First-principles data

| Compound | Symmetry | Case | Theory | Remark | net spin moment [μB/atom] |
|---|---|---|---|---|---|
| monoclinic CuNiO2 | C2/m | +0.5% (001) biaxial strain | r2SCAN+rVV10 | doubtful | 0.25 |